SiGe in #115, +1.5% (100) biaxial strain, out-of-plane dimension fixed by HSE06 -> calculated direct band gap 1.135 eV, optical transition energy (median) 4.494 eV, strain-induced change in total energy 5.954 meV per atom, mean in-plane stress (negative in compression) 3.061 GPa
AlCoNiCu in Pmmm by PBEsol -> ν$_{VRH}$ 0.334, longitudinal sound speed in the polycrystalline material 6.058 km/s, polycrystalline transverse sound velocity 3.024 km/s, Θ$_D$ (elastic) 452.6 K
Hg$_3$Mg$_3$SSe$_5$ in #156 by PET-MAD-S 1.6 (machine-learned potential) -> ΔH$_f$ -0.85 eV/atom
Sc$_2$Au$_2$Zn$_3$ in #12, (100)-plane biaxial strain: +2.4% by GAM -> mean density of states in a window of roughly ±0.2 eV centred on E$_F$ 0.510 states/eV per atom
CoPt6In in P4/mmm by r2SCAN (remark: not the ground state) -> magnetic moment 0.42 μ_B/atom
GeAsS3 in C2/m by GW (G₀W₀@PBE) -> calculated energy band gap 2.29 eV
Pt$_2$ZnGe$_2$ in #164, external pressure of 2 GPa by PBEsol -> average volume per atom 16.4 Å^3/atom
Ca2In in P-62m by HSE06 (remark: doubtful) -> mean density of states in a window of roughly ±0.2 eV centred on E$_F$ 0.363 states/eV per atom